Computed values

wurtzite GaN [P6₃mc], Mn_Ga-Beᵢ pair, charge +1, spin 5/2, about Cs symmetry, nucleus: Ga with 4 N at 1.88 to 2.03 Å and 1 Be at 2.27 Å, 3.6 Å from the atom with the most spin, mean of 2 alike by HSE06 hybrid DFT => nuclear quadrupole coupling constant (NQCC) of gallium-69 38.4 MHz, quadrupole asymmetry parameter 0.76, Voronoi atomic spin population ρ 0.007 electrons, local s-channel spin population (PAW-sphere projection) 0.002 electrons, Np↑ − Np↓ in the atom's PAW sphere 0.003 electrons, d contribution to the site's PAW-sphere spin magnetisation 0.002 electrons